According to r²SCAN, CsDyZnTe3 (cesium dysprosium zinc telluride) (Cmcm) has a formation energy of -1.3 eV/atom. At the r2SCAN+rVV10 level, TlI (thallium iodide) (I4/m) shows a magnetic moment of 0.0 μB/atom. According to r²SCAN, LaLuIr4P4 (lanthanum lutetium iridium phosphide) (P4mm) has a bulk modulus of 195 GPa. At the r²SCAN level, NbAu5Ga2 intermetallic (Pmc2_1) (nonmagnetic calculation) shows a shear modulus of 29 GPa and a Young's modulus of 80 GPa. According to GGA-PBE, Pt5In6 intermetallic (P4/mmm) has a shear modulus of 20.8 GPa and a Young's modulus of 59 GPa. At the r2SCAN+rVV10 level, PbBrCl (P-62m) shows a formation energy of -1.3 eV/atom. At the r2SCAN+rVV10 level, Tl4BaSnTe4 (thallium barium tin telluride) (R-3m) shows a magnetic moment of 0.0 μB/atom. According to GGA-PBE, Cr6CSb2N (Fm-3m) has a calculated band gap of 0.0 eV. According to r²SCAN, B4AsP3 (P3m1) has a bulk modulus of 162 GPa. According to r²SCAN, RhPb intermetallic (P6_3/mmc) has a magnetic moment of 0.0 μB/atom. At the r2SCAN+rVV10 level, KTl2NbTe4 (potassium thallium niobium telluride) (I-42m) shows a magnetic moment of 0.0 μB/atom. At the r2SCAN+rVV10 level, Mn(CN2)2 (P-3m1) shows a calculated band gap of 0.4 eV.